DFT results

PBE run on (1 0 0) intermetallic CaMnBi2 surface (P4/nmm), 4.5 Å film (remark: not the ground state) finished: calculated energy gap = 0.00 eV [experimental value: bulk CaMnBi2 (P4/nmm): band gap 0 eV (a metal, no gap)]
HSE06@PBE run on magnesium metasilicate (MgSiO3) (C2/m), (1 0 0) face, 12.6 Å film finished: calculated energy gap = 6.31 eV [experimental value: bulk MgSiO3 (enstatite, Pbca): band gap 8.8 eV (300 K, normal-incidence specular reflectance)]